Simulation summary

DFT (r2SCAN) predicts that Ru substituting for Fe in hexagonal NbFeB4 in P6/mmm, hexagonal (1/4 substitution) (remark: doubtful: a missing or small moment may come from starting with too little spin, or none) has a ΔE_sub of 0.16 eV.
SevenNet-l3i5 (machine-learned potential) gives P substituting for S (next to 1 Mg and 3 Mn) in rhombohedral Mg2CrMn3S8 in R-3m, rhombohedral (1/16 substitution) a ΔE_sub of 1.23 eV.
DFT-PBEsol predicts that Nb substituting for Zr in Hf2Zr2Al3 in P6/mmm (1 in 12) has a ΔE_sub of 0.71 eV.
DFT (LDA) gives Zn substituting for Ni in cubic Ti3Ni in Pm-3n, cubic (1/8 substitution) (remark: doubtful: it includes the strain energy of another functional's geometry) a ΔE_sub of 0.12 eV.
DFT-PBEsol gives Bi substituting for Al (site 1 of 2) in D022 TaAl3 in I4/mmm, tetragonal (1/27 substitution) a ΔE_sub of 3.30 eV.
hybrid DFT (HSE06) predicts that Sb substituting for Ge in orthorhombic Si7C5Ge2 in Imm2, orthorhombic (1/4 substitution) has a ΔE_sub of 0.93 eV.
hybrid DFT (HSE06) predicts that Cd substituting for Pt in Cu3Au-type PtCu3 (1/8 substitution) has a ΔE_sub of 0.39 eV.
DFT (r2SCAN) gives I substituting for Se (site 2 of 4) in monoclinic Pb7Se4Te3 in Cm, monoclinic (1/12 substitution) (remark: doubtful: it includes the strain energy of another functional's geometry) a ΔE_sub of 0.68 eV.
DFT (r2SCAN) gives Pb substituting for Ge (site 2 of 2) in SnGeTe2 in Pm (1 in 8) a ΔE_sub of -0.92 eV.
DFT-PBEsol predicts that Re substituting for Sn in orthorhombic Sr2SnO4 in Cmce, orthorhombic (1/4 substitution) has a ΔE_sub of 1.53 eV.
hybrid DFT (HSE06) predicts that Ge substituting for As in orthorhombic Cu3AsS2Se2 in Fmm2, orthorhombic (1/4 substitution) (remark: doubtful: it includes the strain energy of another functional's geometry) has a ΔE_sub of -0.81 eV.
optB88-vdW gives Ga substituting for Cd (site 3 of 3) in Cd3Zn3SSe5 in P3m1 (1 in 9) (remark: doubtful: it includes the strain energy of another functional's geometry) a ΔE_sub of 0.69 eV.
DFT-PBEsol gives Cr substituting for Cd in stannite-type Cu2CdSiTe4 (1/4 substitution) a ΔE_sub of 1.55 eV.
DFT-PBEsol predicts that Ga substituting for Al (5-fold site) in Ba2In5Al3 in C222 (1 in 9) has a ΔE_sub of -0.29 eV.
hybrid DFT (HSE06) predicts that B substituting for Ge in stannite-type Cu2CoGeS4 (1/4 substitution) (remark: not the ground state; doubtful: it includes the strain energy of another functional's geometry) has a ΔE_sub of 1.03 eV.
PBEsol+D3(BJ) gives Cu substituting for Te in Te in P3121 (1 in 27) (remark: doubtful: it includes the strain energy of another functional's geometry) a ΔE_sub of 0.73 eV.
r²SCAN+D3(BJ) gives Sc substituting for Mo (next to 5 Se and 1 Te) in triclinic NbMo3Se7Te in P1, triclinic (1/6 substitution) a ΔE_sub of -0.38 eV.
DFT (r2SCAN) gives Pt substituting for Co in γ′-TiCo3 (1/24 substitution) (remark: doubtful) a ΔE_sub of -1.14 eV.
optB88-vdW predicts that C substituting for N (site 3 of 4) in rhombohedral Ga2Al3N4P in R3m, rhombohedral (1/12 substitution) (remark: doubtful: it includes the strain energy of another functional's geometry) has a ΔE_sub of 1.91 eV.
DFT-PBEsol predicts that S substituting for Se (site 8 of 8) in triclinic Pb5Zn5Se8Te2 in P1, triclinic (1/16 substitution) (remark: doubtful: it relaxed to a cell whose proportions differ from the given one's by over 8%) has a ΔE_sub of -0.08 eV.
rMS-RPBEl predicts that Mo substituting for Ta in tetragonal TiTaIr2 in P4/mmm, tetragonal (1/8 substitution) (remark: doubtful: it includes the strain energy of another functional's geometry) has a ΔE_sub of 0.66 eV.
DFT (r2SCAN) predicts that Gd substituting for Sc in thortveitite (Sc2Si2O7) (1/8 substitution) (remark: doubtful: it includes the strain energy of another functional's geometry) has a ΔE_sub of 0.01 eV.
hybrid DFT (HSE06) predicts that Nb substituting for Hf in HfZrTi2N4 in R-3m (1 in 4) (remark: doubtful: it includes the strain energy of another functional's geometry) has a ΔE_sub of 1.23 eV.
DFT (LDA) gives Sr substituting for Cd in tetragonal CdIn2O4 in I41/amd, tetragonal (1/4 substitution) (remark: doubtful: it includes the strain energy of another functional's geometry) a ΔE_sub of -3.67 eV.
DFT-PBEsol predicts that Si substituting for Ge (4-fold site) in tetragonal Sr2Pt4AlGe3 in P-4m2, tetragonal (1/12 substitution) has a ΔE_sub of -0.32 eV.
hybrid DFT (HSE06) gives K substituting for Sr (site 3 of 3) in Sr3Sc4O9 in R3 (1 in 6) (remark: doubtful: it includes the strain energy of another functional's geometry) a ΔE_sub of 4.89 eV.
hybrid DFT (HSE06) gives Ni substituting for Pt (10-fold site) in hexagonal CaPt4Ga6 in P-6m2, hexagonal (1/12 substitution) a ΔE_sub of 1.19 eV.
OFR2 predicts that In substituting for Ga in tetragonal SrAu2ZnGa in I-4m2, tetragonal (1/5 substitution) (remark: doubtful: it includes the strain energy of another functional's geometry) has a ΔE_sub of 0.09 eV.
DFT-PBEsol gives Bi substituting for Sb in hexagonal Ca6PdSb2 in P-62m, hexagonal (1/6 substitution) a ΔE_sub of 0.32 eV.
r²SCAN+D3(BJ) gives Se substituting for S (next to 1 Zn) in Zn2In2S5 in R3m (1 in 20) a ΔE_sub of 0.42 eV.
WC gives S substituting for O in cubic Ba2ScAsO6 in Fm-3m, cubic (1/24 substitution) (remark: doubtful: it includes the strain energy of another functional's geometry) a ΔE_sub of 4.28 eV.
SevenNet-l3i5 (machine-learned potential) gives In substituting for Sn in orthorhombic Ti5Ga2Sn in Fmmm, orthorhombic (1/4 substitution) a ΔE_sub of 0.83 eV.